Calculated properties

When the Hf2Si/Si (100) interface, with interfacial Se is calculated with r2SCAN meta-GGA, the interface energy is 0.94 J/m².
We ran r2SCAN meta-GGA on Ti3Fe on amorphous HfSiO4 (remark: a learned potential made the glass; this method failed a lab check: effective work function on HfO₂) and found that its effective work function is 3.817 eV.
When the SrPd5 (10-10) (P6/mmm)/Ga2O3 (10-11) (R-3c) interface is calculated with r2SCAN+rVV10 (remark: this method failed a lab check: work of separation), the work of separation is 1.89 J/m².
When P-6m2 NbN(10-10) on Ia-3d Y3Al5O12(110) is calculated with r2SCAN+rVV10, the shortest distance across is 1.85 Å.
We ran r2SCAN+rVV10 with HSE06 band edges on the SmRh (100) (Pm-3m)/BaTe (100) (Fm-3m) interface (remark: this method failed a lab check: a barrier's change between two metals on one substrate; 4f levels left out) and found that its electron barrier is 0.47 eV and its hole barrier is 1.57 eV.
We ran r2SCAN+rVV10 with HSE06 band edges on single-layer ZrS3 on a 1T-TaS2 electrode (remark: this method failed a lab check: a barrier's change between two contacts, against spectra) and found that its electron barrier is 0.656 eV and its hole barrier is 1.368 eV.
When the HoTe (100) (Fm-3m)/Sr3Ti2O7 (001) (I4/mmm) interface is calculated with r2SCAN+rVV10 with HSE06 band edges (remark: this method failed a lab check: a barrier's change between two metals on one substrate; 4f levels left out), the electron barrier is -0.02 eV and the hole barrier is 3.47 eV.
We ran r2SCAN+rVV10 with HSE06 band edges on monolayer α-In2Se3 (octahedral In down) on Ru(10-11) (remark: the sheet didn't stay whole; this method failed a lab check: a barrier's change between two contacts, against spectra) and found that its electron barrier is -0.228 eV and its hole barrier is 1.766 eV.
We ran r2SCAN+rVV10 with HSE06 band edges on single-layer SnSe on a Hf (10-10) electrode (remark: the sheet didn't stay whole; this method failed a lab check: a barrier's change between two contacts, against spectra) and found that its electron barrier is 0.825 eV and its hole barrier is 0.72 eV.
When the InAs0.6875P0.3125/In0.8125Ga0.1875As heterojunction on InAs0.6875P0.3125(001) is calculated with HSE06+SOC, the electron barrier from the first layer into the second is -0.115 eV, the hole barrier from the first layer into the second is -0.121 eV, the calculated first layer's gap is 0.605 eV and the calculated second layer's gap is 0.369 eV.
When F-43m InP(110) on P-4m2 AlGaAs2(100) [zincblende (110)] is calculated with r2SCAN+rVV10 with HSE06 band edges (remark: not checked against measurements), the valence offset (film less substrate) is -0.16 eV and the conduction offset (film less substrate) is -0.52 eV.
We ran r2SCAN+rVV10 with HSE06 band edges on the Sb2Te (0001) (P-3m1)/CuCl (110) (F-43m) interface (remark: this method failed a lab check: a barrier's change between two metals on one substrate) and found that its electron barrier is 1.34 eV and its hole barrier is 1.02 eV.
We ran r2SCAN+rVV10 on the Al2O3 (100) (C2/m)/KAuO2 (010) (Pmmm) interface and found that its work of separation is 0.29 J/m², its shortest distance across is 2.95 Å and its interface dipole is 0.61 eV.
We ran r2SCAN+rVV10 on the TaC (100) (Fm-3m)/CaCN2 (01-12) (R-3m) interface and found that its shortest distance across is 2.35 Å and its interface dipole is 0.93 eV.
We ran r2SCAN+rVV10 with HSE06 band edges on P6322 Ni3N(10-11) on P63/mmc MoSe2(0001) (remark: this method failed a lab check: a barrier's change between two metals on one substrate) and found that its electron barrier is 0.53 eV and its hole barrier is 0.88 eV.
We ran r2SCAN+rVV10 with HSE06 band edges on the Nb5Se4 (100) (I4/m)/Ca3GeO (121) (Imma) interface (remark: this method failed a lab check: a barrier's change between two metals on one substrate) and found that its electron barrier is 0.96 eV and its hole barrier is -0.35 eV.